DFT results

thallium gallium diselenide (TlGaSe$_{2}$) (P$\bar{6}$m2), neutral Tl-on-Ga antisite, 32-atom supercell, elemental reference states; PBE+D3(BJ) (remark: doubtful); defect formation enthalpy ΔH$_{f}$: 0.74 eV
ordered In$_{0.75}$Ga$_{0.25}$Te$_{0.5}$Se$_{0.25}$S$_{0.25}$ (Cm); r²SCAN+D4 (remark: doubtful: it includes the strain energy of another functional's geometry); formation energy per atom: -0.54 eV per atom
TiP-type zirconium monoarsenide (P6$_{3}$/mmc), Pb on the As site (site 2 of 2), 1 out of 16; DFT (PBE); substitution energy E$_{sub}$: 2.22 eV
δ-gallium(II) selenide (P6$_{3}$mc), two-dimensional crystal, thickness 1 layer; PET-OMat-S (machine-learned potential) (remark: doubtful: it includes the strain energy of another functional's geometry); formation energy per atom: -0.59 eV per atom
CdI2-type platinum(IV) oxide, two-dimensional crystal, 4-layer; revTPSS; E$_{vac}$ − E$_{CBM}$: 5.43 eV
ordered MgGe$_{0.5}$Si$_{0.5}$N$_{2}$ (Pc), neutral N vacancy (site 3 of 4), supercell size: 32 atoms; HSEsol; calculated largest eigenvalue gap in the neighborhood of the Fermi level: 1.842 eV; calculated energy gap between occupied and unoccupied states: 1.141 eV; total spin moment per cell: 1 μB; maximum local spin moment: 0.150 μB
Fe5Co2MnPtNi (Pm); DFT (PBE); near-Fermi-level density of states (DOS, window half-width ≈ 0.4 eV): 1.027 states/eV per atom; spin polarisation near the Fermi level: -23.06 %; maximum local spin moment: 2.719 μB
In2AlAs2Sb (P3m1), (11-20) surface, 8.6 Å film; DFT (PBE); calculated smallest direct gap: 1.072 eV
cubic Laves phase TaCo$_{2}$, Mo on the Ta site, with 25% molybdenum; DFT (PBE) (remark: doubtful); total spin moment per cell: 2.288 μB
SnSeS (P1), two-dimensional crystal, thickness 1 layer; PBE+D3(BJ); cleaving energy: 0.34 J/m2
ruthenium(IV) oxide (RuO$_{2}$) (P4$_{2}$/mnm), neutral C at an interstitial site, ruthenium-rich, 24 atoms/cell; DFT (PBE); defect formation enthalpy ΔH$_{f}$: 3.25 eV
CuInSSe (P3m1); PET-MAD-S 1.6 (machine-learned potential); atomic volume: 23.0 A^3/atom
BiSbTe$_{3}$ (C2/m), two-dimensional crystal, thickness 1 layer; r²SCAN+D3(BJ) (remark: doubtful); harmonic mean of the directional hole effective masses: 0.261 m₀
Sc$_{2}$F$_{3}$Br$_{3}$, Te on the Br site in a sheet, 1 out of 12; WC (remark: doubtful); E$_{vac}$ − E$_{CBM}$: 4.78 eV
L12 Fe3Ga (Pm-3m), (111) surface, 6.2 Å film; DFT (PBEsol); WF: 4.99 eV
ordered W$_{0.5}$Mo$_{0.5}$GeSi (P4mm), vanadium on the W site, 1 out of 4; DFT (PBE); near-Fermi-level density of states (DOS, window half-width ≈ 0.4 eV): 0.228 states/eV per atom
ordered Sn$_{0.2}$Si$_{0.8}$ (R3m), Co on the Si site (site 8 of 8), 1 out of 32; DFT (PBE) (remark: doubtful); total spin moment per cell: 0.112 μB; maximum local spin moment: 0.083 μB
LuReNiAl (F$\bar{4}$3m), neutral Ni-on-Lu antisite, supercell size: 32 atoms; DFT (PBEsol); average outward displacement of the defect's nearest neighbors: -0.181 angstrom; maximum atomic displacement in the host lattice: 0.282 angstrom
2H-MoSe2 (P63/mmc), neutral Se vacancy, 24-atom cell; PBE0@PBE; calculated largest eigenvalue gap in the neighborhood of the Fermi level: 1.402 eV; calculated energy gap between occupied and unoccupied states: 1.402 eV; vs observed: undoped MoSe2 (layer-type, P63/mmc): band gap 1.1 eV
ordered InSe$_{0.75}$S$_{0.25}$ (P3m1), neutral Se vacancy (site 2 of 3), 32-atom supercell, elemental reference states; PET-OMat-S (machine-learned potential) (remark: doubtful: it includes the strain energy of another functional's geometry); defect formation enthalpy ΔH$_{f}$: 2.04 eV
Li$_{3}$Zn$_{2}$SbO$_{6}$ (C2/m), (010) face, thickness t = 4.5 Å; PET-MAD-S 1.6+D3(BJ) (machine-learned potential); specific surface energy: 1.41 J/m2
ordered ZnSe$_{0.2}$Te$_{0.8}$ (R3m); PET-MAD-S 1.6 (machine-learned potential); formation energy per atom: -0.63 eV per atom
SiPBr (Ima2), Te on the Br site, 1 out of 10; PBE+D4 (remark: doubtful: it includes the strain energy of another functional's geometry); substitution energy E$_{sub}$: 1.17 eV
Pt$_{3}$PdSi$_{4}$ (Pm); DFT (PBE); unit-cell edge length a: 5.647 angstrom; b-axis lattice constant: 3.593 angstrom; cell length c: 6.031 angstrom